Calculated properties

We ran rev-vdW-DF2 on SiClN(C(CH3)(NCH3))(CH3) adsorbed on Sc/Si-terminated ScSi(010) (axes c < a < b) (remark: the program warned about an electronic state; some starts fell apart, so it may be short-lived) and found that its length of the C–C bond in the adsorbed state is 1.53 angstrom, its r(N–Si) within the adsorbate is 1.77 angstrom and its r(Si–Cl) within the adsorbate is 2.51 angstrom.
We ran LC-ωPBE-D3(BJ)/SMD//B3LYP-D4 on the aqueous cleavage of the Si-O bond of SiH-O at a corner of the cage Si4O6, whose other corners bear H (a cluster model of hydrogen silsesquioxane) by HF with H3O⁺ (with 3 extra water molecules treated explicitly, 1 mol L⁻¹ preassembled etchant, via an associative pathway) (remark: this method missed its lab check) and found that its Gibbs energy of activation at 25 °C taken as the largest increase from the reactants or any preceding minimum is 46.2 kJ/mol and its base-10 logarithm of the per-bond Eyring rate in s⁻¹ at 25 °C and a pre-associated etchant concentration of 1 mol L⁻¹ is 4.7.
We ran RPBE//rev-vdW-DF2 on the reaction RuCl(CO)2* → RuCl(CO)* + CO* on Al-terminated RuAl(100) (remark: this method puts whole depositions too far uphill) and found that its reaction energy for separately adsorbed reactants and products is 1.12 eV.
We ran PBEsol + Boltzmann transport on fcc Ir(100) slab with one O adsorbate atom per surface supercell (lateral cell area of 118 Å²) (remark: the same calculation in r2SCAN missed its lab check) and found that its diffuse scattering fraction 1 - p (0 for specular scattering) is 0.438, its surface-scattering contribution to the resistivity–thickness product per surface, thick-film limit is 3.22 μΩ cm nm, its non-specular (diffuse) scattering cross section per defect is 20.7 Å² and its defect-induced increase in the resistivity-thickness product, scaled to a defect density of 1 nm⁻² is 1.52 μΩ cm nm.